Computed values

With PBEsol, we obtain for Cu7 Ni1 [Fm$\bar{3}$m, #225] ((001) in-plane biaxial strain of -0.8%) a density of 9.384 g/cc, a mean nearest-neighbour (NN) spacing of 2.491 Å, a shortest Ni–neighbor distance in the first coordination shell of 2.491 Å, a d$_{max}$ from Ni to its first coordination shell of 2.515 Å and a lattice strain Δd/d$_{0}$ of the (001) planes of 1.122 %.
With RPBE, we obtain for MgZn3S4 [Pm] (+1.2% uniaxial strain along [010]) a V/N of 22.2 Å³ per atom.
With HSE06@PBE, we obtain for Hf3ZrO8 [Pmm2] a calculated band-gap energy of 6.36 eV.
Calculations on Ge1 Pb1 [F$\bar{4}$3m, #216] with LDA yield a V/N of 31.2 Å³ per atom.
Calculations on ordered SnS$_{0.5}$Se$_{0.5}$ [Pmn2$_{1}$, #31] with PBEsol yield a V/N of 24.6 Å³ per atom.
Calculations on Cd1 Li2 Se4 Si1 [I$\bar{4}$, #82] with LDA yield an effective mass of electrons of 0.23 m_0.
With PBEsol, we obtain for Mo1 Si1 Sn1 [P3$_{2}$12, #153] ((0001) in-plane biaxial strain of -1%) a lattice strain Δd/d$_{0}$ of the (0001) planes of 0.656 %.
With revPBE, we obtain for Fe2 Ta1 [Fd$\bar{3}$m, #227] (in the ZrFe$_{2}$ lattice) a magnetic moment of 1.13 μB per atom.
With GLLB-SC, we obtain for K3Sb [P63/mmc] a calculated lowest direct band-gap energy E$_{dir}$ of 2.400 eV. Experimentally, it has a band gap of 1.1 eV (hexagonal, Na3As type, n-type).
With PBE, we obtain for NbTiSi4 [C2/m] (+1.5% biaxial strain in the (001) plane) a mean density of states in a window of roughly ±0.4 eV centred on E$_{F}$ of 0.425 states/eV per atom.
Calculations on Cs$_{2}$O (caesium oxide) [R$\bar{3}$m, #166] with r2SCAN yield an effective mass of electrons of 0.42 m_0.
With PBE+D3(BJ), we obtain for Al1 Au1 S1 Se1 [R3m, #160] a density of 5.983 g/cc, a mean nearest-neighbour (NN) spacing of 2.337 Å, a unit-cell edge length a of 4.104 Å and a lattice parameter c of 19.12 Å.
With MACE-MPA-0 (machine-learned potential), we obtain for C1 N1 Nb1 Ta1 [Cm, #8] (-1.2% [010] uniaxial strain) a V/N of 11.0 Å³ per atom.
Calculations on Cr1 Mo2 N4 W1 [P3m1, #156] with PET-OMat-S (machine-learned potential) yield a G$_{VRH}$ of 182.0 GPa, an isotropic Young's modulus in the Voigt–Reuss–Hill (VRH) scheme of 452.9 GPa, an elastic constant C$_{11}$ of 501.3 GPa, an elastic constant C$_{12}$ of 178.1 GPa, an elastic constant C$_{13}$ of 155.1 GPa and an elastic constant C$_{33}$ of 699.1 GPa.
Calculations on Hf2S2SeTe [Pm] (-1.5% uniaxial strain along [010], other dimensions held) with PBEsol (remark: doubtful: the average over energy may be far from the value at the Fermi level itself, and can even change the other way) yield a mean density of states in a window of roughly ±0.4 eV centred on E$_{F}$ of 0.347 states/eV per atom.
Calculations on Cd1 Hg1 S1 Se1 [R3m, #160] ((0001) in-plane biaxial strain of -1%) with PBEsol (remark: without LO-TO splitting) yield a highest phonon wavenumber at q = 0 (without LO–TO splitting) of 261 cm⁻¹.
With optB88-vdW, we obtain for SrFe2HfO6 [R3] (+1% biaxial strain in the (0001) plane) (remark: doubtful) a hole effective mass (harmonic mean over directions) of 2.952 m_0.
Calculations on Au1 Cs2 I6 Sb1 [P4/mmm, #123] with PET-MAD-S 1.6 (machine-learned potential) (remark: without LO-TO splitting) yield a highest phonon wavenumber at q = 0 (without LO–TO splitting) of 122 cm⁻¹.
Calculations on Ba3 P1 [P6$_{3}$/mcm, #193] with AM05 yield a V/N of 50.6 Å³ per atom.
Calculations on Ge1 H2 Mg2 O5 [Imm2, #44] with PBE+D3(BJ) yield an effective mass of electrons of 0.45 m_0.
With PBE, we obtain for Ge3SiO8 [P2/m] (+1.6% uniaxial strain along [001], other dimensions held) a mean nearest-neighbour (NN) spacing of 1.860 Å, a shortest Ge–neighbor distance in the first coordination shell of 1.877 Å and a d$_{max}$ from Ge to its first coordination shell of 1.985 Å.
With r2SCAN, we obtain for delafossite silver chromite a lowest optical phonon frequency at Γ (imaginary shown as negative) of 90.92 cm⁻¹.
Calculations on NaYMn2O6 [P-6m2] with PBE yield a magnetic moment of 0.60 μB per atom.
With GFN1-xTB (tight binding), we obtain for ordered MoS$_{0.5}$Se$_{1.5}$ [P$\bar{3}$m1, #164] (remark: doubtful: it relaxed to a cell whose proportions differ from the given one's by over 8%) a hole effective mass (harmonic mean over directions) of 1.091 m_0.
With SCAN, we obtain for Co2PtNiSi4 [Pm] (remark: doubtful: it includes the strain energy of another functional's geometry) an enthalpy of formation of -0.60 eV per atom.
Calculations on Hg2 Li4 Ni1 Sn1 [R3m, #160] with PET-OMat-S (machine-learned potential) yield an enthalpy of formation of -0.32 eV per atom.
Calculations on Janus SnSSe with PBE0 yield a calculated lowest direct band-gap energy E$_{dir}$ of 2.563 eV.
With WC, we obtain for ordered CdS$_{0.75}$Se$_{0.25}$ [R$\bar{3}$m, #166] (under 1.5 GPa) a V/N of 20.0 Å³ per atom.
With PBE, we obtain for Fe3CoNi8 [P2/m] (+1.5% uniaxial strain along [001]) a V/N of 11.2 Å³ per atom.
Calculations on In1 O7 Sc1 Si2 [C2, #5] ((001) in-plane biaxial strain of -1%) with PBEsol yield a d$_{max}$ from Sc to its first coordination shell of 2.151 Å and a lattice strain Δd/d$_{0}$ of the (001) planes of 1.087 %.
Calculations on rutile stannic oxide [P4$_{2}$/mnm, #136] (-2% [001] uniaxial strain) with PET-OMat-S (machine-learned potential) yield an E(ε) − E(0) of 4.646 meV atom⁻¹ and a uniaxial stress (+ tensile, − compressive) of -5.936 GPa.
With PBE, we obtain for wurtzite aluminium phosphide [P6$_{3}$mc, #186] a hole effective mass (harmonic mean over directions) of 0.440 m_0.